[DFT (r2SCAN)] Se3 Zr2 [R-3]: mean ε2 of the transitions between bands from 800 to 2500 nm = 17.5, mean absorption of a small sphere in water from 700 to 1350 nm = 11.3 μm² per μm³, mean absorption of a small sphere in water from 400 to 700 nm = 15.1 μm² per μm³
[DFT (r2SCAN)] Cr3 Cu2 Se8 Ti1 [R-3m]: mean ε2 of the transitions between bands from 800 to 2500 nm = 8.9, mean absorption of a small sphere in water from 700 to 1350 nm = 5.0 μm² per μm³, mean absorption of a small sphere in water from 400 to 700 nm = 13.2 μm² per μm³
[DFT (r2SCAN)] Ag1 P1 Pd5 [P4/mmm]: mean ε2 of the transitions between bands from 800 to 2500 nm = 34.7, mean absorption of a small sphere in water from 700 to 1350 nm = 5.1 μm² per μm³, mean absorption of a small sphere in water from 400 to 700 nm = 17.7 μm² per μm³
[DFT (r2SCAN)] Al2 Co1 Y1 [Cmcm]: mean ε2 of the transitions between bands from 800 to 2500 nm = 28.0, mean absorption of a small sphere in water from 700 to 1350 nm = 6.1 μm² per μm³, mean absorption of a small sphere in water from 400 to 700 nm = 16.5 μm² per μm³
[r²SCAN+rVV10] Li1 Sn1 Sr3 [Cmcm]: mean ε2 of the transitions between bands from 800 to 2500 nm = 19.4, mean absorption of a small sphere in water from 700 to 1350 nm = 8.3 μm² per μm³, mean absorption of a small sphere in water from 400 to 700 nm = 26.6 μm² per μm³
[DFT (r2SCAN)] In2 Sn1 Y1 [P4/mmm]: mean ε2 of the transitions between bands from 800 to 2500 nm = 45.1, mean absorption of a small sphere in water from 700 to 1350 nm = 3.5 μm² per μm³, mean absorption of a small sphere in water from 400 to 700 nm = 12.5 μm² per μm³
[DFT (r2SCAN)] Ag2 In4 Sc1 [P4/mmm]: mean ε2 of the transitions between bands from 800 to 2500 nm = 31.4, mean absorption of a small sphere in water from 700 to 1350 nm = 4.1 μm² per μm³, mean absorption of a small sphere in water from 400 to 700 nm = 12.5 μm² per μm³
[DFT (r2SCAN)] MnNiP [Pnma]: mean ε2 of the transitions between bands from 800 to 2500 nm = 26.7, mean absorption of a small sphere in water from 700 to 1350 nm = 5.7 μm² per μm³, mean absorption of a small sphere in water from 400 to 700 nm = 15.0 μm² per μm³
[DFT (r2SCAN)] Ti2NbGe2 [P4/mbm]: mean ε2 of the transitions between bands from 800 to 2500 nm = 33.8, mean absorption of a small sphere in water from 700 to 1350 nm = 5.25 μm² per μm³, mean absorption of a small sphere in water from 400 to 700 nm = 13.5 μm² per μm³
[DFT (r2SCAN)] Mg1 Pr1 Sn1 [I4/mmm]: mean ε2 of the transitions between bands from 800 to 2500 nm = 21.5, mean absorption of a small sphere in water from 700 to 1350 nm = 6.8 μm² per μm³, mean absorption of a small sphere in water from 400 to 700 nm = 13.7 μm² per μm³
[r²SCAN+rVV10] Pd6SnBi2 [I4mm]: mean ε2 of the transitions between bands from 800 to 2500 nm = 56.4, mean absorption of a small sphere in water from 700 to 1350 nm = 3.5 μm² per μm³, mean absorption of a small sphere in water from 400 to 700 nm = 18.2 μm² per μm³
[DFT (r2SCAN)] C4 Hf1 Ti5 [C2/m]: mean ε2 of the transitions between bands from 800 to 2500 nm = 33.7, mean absorption of a small sphere in water from 700 to 1350 nm = 6.1 μm² per μm³, mean absorption of a small sphere in water from 400 to 700 nm = 15.1 μm² per μm³